First-principles data

HSE06-D3(BJ)//r²SCAN+rVV10 with a ωB97M-V cluster correction gives the etch step (*N)2(*NH)SiF + HF(g) + NH3(g) → (*N)(*NH)SiF2 + *NH + NH3(g) (HF breaking the Si-N back bond (to *N), with NH3 as the proton's relay) on β-Si3N4(0001) with 6.0 OH and 6.0 NH per nm² (1.50 nm² cell) (remark: not checked against measurements; a proton is already shared or passed in the adsorbed state; the surface is metastable, as it has a lower form) a ΔE_ads of the co-adsorbed reactant pair (negative if favorable) of -1.26 eV.

r2SCAN gives interstitial Pd in Ti in P63/mmc (remark: not checked against measurements) a heat of solution of Pd from bulk palladium of 1.20 eV.

ωB97M-V/SMD//B3LYP-D4 gives hydrolysis of Si(NH2)3–NHBH2 (a cluster mimicking SiBN) at the Si–N bond promoted by H3PO4(aq) (3 additional explicit waters, etchant concentration 1 mol/L, associative mechanism, alternative to the lowest-energy path located) (remark: this method missed its lab check; ωB97M-V's Si-N barriers are far below those from measured etch rates) a ΔG‡ at 25 °C (maximum rise in G from the reactants or any prior minimum) of 95.8 kJ/mol.

HSE06 predicts that F interstitial in amorphous In-Ga-Zn-O (In:Ga:Zn = 5:1:6) (mean over 3 sites with 2 Zn around the defect's anion, Fermi level at the conduction band minimum, against ½F2) (remark: a learned potential made the glass; not checked against measurements) has a formation energy of the defect in the -1 charge state of -2.90 eV.

HISS predicts that an O vacancy near the Si(001)/nitrided SiO2 interface (5.4 Å from interface 1 on the amorphous SiO2 side, bonded to 2 Si atoms, EF at the valence-band top of Si, relative to molecular O2) (remark: one site in one model; not checked against measurements) has a formation energy, charge state 0 of 5.47 eV.

PBEsol (partly with r²SCAN force constants) + T-matrix and Boltzmann transport gives Mn on Ga's site in ZnInGaO4 in R3m (ordered model, neutral, 4 unpaired electrons, 1e20 defects/cm³, averaged over directions) (remark: the same calculation in r2SCAN missed its lab check; leaves out scattering by the defect's spin or reorientation; the real, disordered material conducts heat much less well; probably a little high, from the phonon mesh) a decrease in the lattice contribution to the thermal conductivity at 300 K of 3.2 % and a defect-induced thermal resistivity at 300 K of 1.4 m K/kW.

HSE06 gives Li_Al in α-alumina in R-3c (μ_tot(q = -1) = 1 μB, μ_tot(q = -2) = 0 μB) (remark: the carrier changes its orbital on the way; from an extrapolated curve; such barriers missed their lab check, and real ones can be far lower) a classical h⁺ capture barrier (CCD curve crossing, q_initial = -2) of 0.03 eV.

transition-state theory on r²SCAN+rVV10 gives the reaction Si-O + HCl → Si-Cl + H-O of one molecule with one Si-O bond in amorphous SiO2 (densified) (for one representative 1.62 Å Si–O bond, attacked Si coordinated by 4 O, leaving O by 2 Si, Si–O–Si angle 137°) (remark: not checked against measurements; the glass is a bond-switching model; may be several orders of magnitude too high; the highest of 2 saddles; rough, as the saddle's unstable mode wasn't resolved; no tunnelling or back reaction) a lg k at 25 °C (rate constant k in s⁻¹, reactant molecule already beside the bond) of -10.1 and a log10(r/s⁻¹) for the per-bond rate r at 25 °C and an equilibrium gas pressure of 1 bar of -41.1.

HSE06 gives H_As in cubic AlGa7As8 in F-43m (ordered-alloy host, Wyckoff position 16e, coordinated by 4 Ga atoms (mean bond length 2.46 Å)) (remark: spin-orbit coupling matters here, and is left out) a transition level ε(2+/0) measured from the VBM of 0.63 eV, a transition level ε(2+/0) measured down from the CBM of 0.85 eV, a transition level ε(0/2−) measured from the VBM of 1.13 eV and a transition level ε(0/2−) measured down from the CBM of 0.36 eV.

PBE0-D3(BJ)//ωB97X-D3(BJ) gives the gas-phase dissociative ionization e⁻ + SiH(NMe2)2 → SiH(NMe2) + NMe2⁺ (rearranged) + 2 e⁻ (remark: not checked against measurements) a 0 K thermochemical limit for the reaction of 8.14 eV.

RPBE on r²SCAN geometries predicts that Fe_W at the (112) CTB in cubic W (tungsten) in Im-3m (remark: not checked against measurements) has a segregation energy at the site closest to the fault plane (negative = bound) of 0.079 eV and a ΔE_seg (most favorable site near the fault, negative = segregation favored) of -0.309 eV.

r²SCAN with semicore states predicts that an O atom (bonded to 2 In and 2 Ga at 1.90 to 2.29 Å) in amorphous In-Ga oxide (In:Ga = 1:2) (defect-free, quenched sample 5) (remark: such values missed their lab check; a learned potential made the glass; the sign means little, as η is near 1) has a ¹⁷O quadrupolar coupling constant C_Q of 3.18 MHz.

PBE0-D3(BJ)/SMD//B3LYP-D4 predicts that aqueous-phase scission of the tin–oxygen bond in Sn(OH)2F-OSn(OH)3 (a molecular model for SnO2) by HF (3 additional explicit H₂O, etchant at 1 mol L⁻¹, path starting with binding of the new group at the metal center) (remark: this method missed its lab check; includes the metal's uptake of water; the metal may hold too few waters; forms with a further bridge, which can be much lower, were left out) has a ΔG(separated reactants → intermediate) at 25 °C, with the bond still intact and a new ligand other than water on the metal of -110.3 kJ/mol and a Gibbs free energy ΔG at 25 °C of the second transition state, in which the Sn–O bond breaks and H is transferred, referenced to infinitely separated reactants of -59.3 kJ/mol.

binary-encounter-Bethe (BEB) theory on G0W0 levels//ωB97X-D3(BJ) predicts that gaseous NiCl2(tmeda) (name: dichloro(tetramethylethylenediamine)nickel) (remark: not checked against measurements) has a peak total electron-impact ionisation cross-section of 31.6 Å² and an electron ionization (EI) cross-section peak energy of 80 eV.

PBEsol predicts that the band of the rock of CH3 bonded to C (mixed with the bend of CH bonded to two C and Hf; the higher in wavenumber of 2 such; 2 modes per cell) at the reacting site after the step Si-H* + Hf(MeCp)2Me(OMe) → Si-Hf(MeCp)2(OMe)* + CH4 on H-terminated Si(100)-(2×1) (one H per dimer atom) (cell covering 1.2 square nanometres) (remark: not checked against measurements; the product may have lower forms) has an IR intensity per cell with the field normal to the surface of 6.6 km/mol.

rev-vdW-DF2 gives SiCl3* on Si-terminated NbSi2(10-12) precovered with 3.9 Si*/nm² (1.53 nm² of surface per periodic cell) (remark: the surface itself rearranges; the search may have missed a lower arrangement of the layer) a nearest-neighbor distance from adsorbate Si to surface Si of 2.33 Å and a maximum Cl-Si bond length within the adsorbate of 2.07 Å.

r²SCAN+rVV10 with HSE06 band edges gives Ti_Al in cubic Al4Sb3As in P-43m (chemically ordered alloy) (remark: spin-orbit coupling matters here, and is left out; less sure for a partly filled d or f shell; this method missed its lab check) a transition level ε(1+/0) measured from the VBM of 0.56 eV, a transition level ε(1+/0) measured down from the CBM of 0.86 eV, a transition level ε(0/1−) measured from the VBM of 1.22 eV and a transition level ε(0/1−) measured down from the CBM of 0.20 eV.

transition-state theory with Eckart tunneling on ωB97M-V//ωB97X-D3(BJ) gives the gas-phase protolysis MoH2Cp2 + CH3CH(CH3)OH → MoH(CH3CH(CH3)O)Cp2 + H2 (remark: this method missed its lab check on rates) a log10 k at 100 °C (high-pressure limit, k in cm³ molecule⁻¹ s⁻¹) of -47.0, a log10 k at 200 °C (high-pressure limit, k in cm³ molecule⁻¹ s⁻¹) of -40.3, a log10 k at 300 °C (high-pressure limit, k in cm³ molecule⁻¹ s⁻¹) of -35.9 and a log10 k at 400 °C (high-pressure limit, k in cm³ molecule⁻¹ s⁻¹) of -32.8.

HSE06 ΔSCF predicts that a Si atom (bonded to 1 O at 1.60 Å, 2 N at 1.72 to 1.76 Å and 1 Si at 2.59 Å; 1.4 Å from the defect's centre; 1.6 Å into the amorphous Si2N2O from the interface) at an O vacancy (charge 0; 2.8 Å into the amorphous Si2N2O from the interface) in a stack of Si2N2O on Si(001) (remark: atoms' shifts narrowly missed their lab check; one small model of the interface; the frozen core made Si's shifts 12% too large in test molecules) has a defect-induced shift in the Si 2p binding energy of the same atom of -0.45 eV.

ωB97X-D3(BJ) predicts that the product-complex minimum on the gas-phase potential energy surface for the protolysis NiCl2 + HI → NiClI + HCl (triplet state) has a ΔS(298 K, 1 bar) relative to separated reactants of -105.4 J/(mol K), an overall charge on the first reactant's atoms by Hirshfeld (stockholder) partitioning of 0.05 e and a total spin population on the atoms of the first reactant of 1.83.

HSE06-D3(BJ) on r²SCAN+rVV10 geometries predicts that one S atom on suspended monolayer hexagonal BN with a tetravacancy of one N and its three bonded neighbours (remark: barely checked against measurements) has a binding energy Eb at the lowest-energy site (with respect to the isolated atom, positive for binding) of 6.77 eV.

r²SCAN+rVV10 gives the reaction Si-Si + H2 → Si-H + H-Si of one molecule with one Si-Si bond in a-SiOₓ (x = 1.5, Si44O66 model) (single bond picked as typical, 2.34 Å, attacked Si with 2 O and 2 Si, leaving Si with 4 Si, bond angles to it 96°, 97° and 104°) (remark: not checked against measurements; the glass is a bond-switching model) an insertion energy of the intact molecule from the gas phase to a site beside the bond in the empty glass of 0.34 eV.

ωB97M-V/C-PCM//B3LYP-D4 predicts that the aqueous cleavage of the Si-Si bond of Si(OH)3-SiH(SiH3)2 (a cluster model of silicon) by HF2⁻ (3 further explicit waters, etchant at 1 mol/L, associative path) (remark: this method missed its lab check) has a Gibbs free energy change from the separated reactants to the product complex at 25 °C of -102.0 kJ/mol.

HSE06 predicts that Rh_Hf in HfZrO4 (HZO) in Pc (polar orthorhombic phase, Hf and Zr in alternate (001) planes, charge 0, spin 1/2, about C1 symmetry, nucleus: Zr with 7 O at 2.06 to 2.29 Å, 3.62 Å from the atom with the most spin) (remark: hardly checked against measurements for such a metal; the isotropic part is numerically unsure by about 3 MHz; the isotropic part lacks core polarization) has a zirconium-91 principal hyperfine coupling (smallest in magnitude) of -10.3 MHz, an A(⁹¹Zr) principal value (middle in magnitude) of -10.4 MHz and a ⁹¹Zr hyperfine interaction tensor eigenvalue of greatest magnitude of -17.6 MHz.

HSE06 on r²SCAN geometries predicts that an O atom (bonded to 3 In; 2.93 Å from the defect) at an O vacancy with one H 2.1 Å away (charge -1; as H on metal; the missing O was bonded to 3 In; the metals nearest to the vacant site are In at 1.6 Å, In at 1.8 Å, In at 2.1 Å, In at 3.6 Å and In at 3.8 Å) in amorphous-phase In2O3 (remark: such values missed their lab check; a learned potential made the glass; it may ionize in a larger cell; metals trap two of the electrons, and in HSE06 such forms are almost never as stable as charge +1) has a ¹⁷O quadrupolar coupling constant C_Q of 4.91 MHz.

PBEsol (partly with r²SCAN force constants) + T-matrix and Boltzmann transport predicts that Fe_Si in 3C-silicon carbide in F-43m (q = +2, S = 2/2, without phonon–carrier scattering, n_def = 1×10²⁰ cm⁻³) (remark: the same calculation in r2SCAN missed its lab check on dopants that give free carriers; leaves out scattering by the defect's spin or reorientation; may not be converged in the phonon mesh; from a small supercell, whose images affect the defect strongly) has a phonon thermal conductivity at 300 K with the defect's mass mismatch but unchanged force constants of 306 W m-1 K-1.

r2SCAN gives vanadium replacing germanium in rutile germanium dioxide (μ_tot(q = 0) = 1 μB, μ_tot(q = -1) = 2 μB) a generalized coordinate change ΔQ, charge states 0/-1 of 0.82 amu^½ Å and a peak atomic displacement for the 0/-1 charge-state pair of 0.06 Å.

r²SCAN+rVV10//rev-vdW-DF2 gives Al(CH3)2 on the Al-precovered (14.3 atoms nm⁻²), Al/Co-terminated CoAl(110) surface (0.91 nm² of surface per periodic cell) (remark: the same calculation in rev-vdW-DF2 missed its lab check on clean surfaces; an adsorbed state may be short-lived; the slab's lower magnetic state isn't used) a reaction energy of formation from solid aluminum, gaseous CH4 and gaseous H2 of 0.74 eV and a weakening of adsorption relative to the clean surface (positive if weaker) of 0.78 eV.

PBEsol on rescaled r²SCAN geometries predicts that cleavage on the (101) plane of TiAl3 in I4/mmm (D022 structure, with a stepped cut in a cell of 5.06 × 7.40 Å at 73°) (remark: not checked against measurements; may be of another magnetic state) has a relaxed W_sep (two-surface total, lowest-energy r2SCAN geometry found) of 3.89 J m⁻².

HSE06 gives C on O's site next to Ca on Hf's site in monoclinic HfO2 in P21/c (charge -1, spin 1/2, on the O site with 3 Hf at a mean 2.08 Å, about C1 symmetry, nucleus: Hf with 6 O at 2.03 to 2.28 Å and 1 C at 2.22 Å, 2.22 Å from the atom with the most spin) an atomic spin population (Voronoi partitioning) of 0.014 electrons and a d-projected spin magnetization within the atom's PAW sphere of 0.008 electrons.

LAK on r²SCAN geometries predicts that an O atom (bonded to 3 In and 1 Ga; 3.94 Å from the defect) at an O vacancy holding one H (charge -1; as H on metal; the missing O was bonded to 2 In and 1 Ga; nearest metals Ga at 1.6 Å, In at 1.9 Å, In at 2.4 Å, In at 3.1 Å and Ga at 3.1 Å) in amorphous ternary oxide containing indium and gallium in a mole ratio of 2 to 1 (remark: such values missed their lab check; a learned potential made the glass; metals trap two of the electrons, and in HSE06 such forms are almost never as stable as charge +1; the sign means little, as η is near 1) has a ¹⁷O quadrupolar coupling constant C_Q of -1.61 MHz.

r²SCAN+rVV10 gives an MFM capacitor at 0 V (ferroelectric: Pca21 Hf0.5Zr0.5O2 (111), both electrodes: Rh (111)) (6 cation planes thick, ordered alloy, fcc Rh strained to fit the film, abrupt single-domain model, polarization counted from cubic fluorite, with 1/2 N added for each outermost cation at its top interface, polarized away from the top interface, at the interface that the polarization points toward) (remark: not checked against measurements) a number of contacts per unit area between film Hf and electrode Rh atoms of 13.3 per nm², a closest Hf(film)···Rh(electrode) contact of 2.93 Å and a mean interfacial bond length between film Hf and electrode Rh of 3.27 Å.